Computed values

α-cristobalite SiO2(101) with 4.9 single silanols per nm², reaction O-B(OEt)2* + H2O → O-B(OH)(OEt)* + EtOH (co-reactant's ligand exchange; following O-H* + B(OEt)3 → O-B(OEt)2* + EtOH; the grafted B is bonded to one O of the surface), 1.63 nm² cell by HSE06-D3(BJ)//r2SCAN+rVV10 → calculated energy gap of the unreacted thin slab including surface states 7.01 eV, position of the slab's highest filled level on the vacuum scale prior to the reaction step -8.10 eV, E$_{LUMO}$ of the slab vs. vacuum (before the step) -1.09 eV, calculated electronic gap of the thin slab model with its surface states in the TS structure 6.45 eV, calculated E$_{gap}$ (thin slab, incl. surface states, after reaction, any gas product removed) 7.28 eV, highest occupied orbital energy E$_{HOMO}$ of the reacted slab (vacuum level at zero, any gaseous product desorbed) -8.44 eV